| Compound | Case | Theory | Remark | Log10 of the Eyring rate per bond in s⁻¹ (80 °C, 1 mol/L of etchant) |
|---|---|---|---|---|
| H2O2-induced oxidation in water of the Si–Ge linkage in a SiH2(GeH3)–GeH3 cluster representing SiGe | explicit solvation by 6 extra waters, 1 molar etchant, oxidation in more than one elementary step | r²SCAN-D4/SMD//B3LYP-D4 | this method missed its lab check; the change with temperature is unreliable; ωB97M-V's barriers for Ge and SiGe are far above those from measured etch rates | -0.2 |
| Si–H bond scission by HF(aq) in the Si(SiH3)3–H cluster model of Si | cluster-continuum, 1 added explicit waters, etchant at 1 M, direct pathway without adduct intermediate | LC-ωPBE-D3(BJ)/SMD//B3LYP-D4 | this method missed its lab check; the change with temperature is unreliable | -12.4 |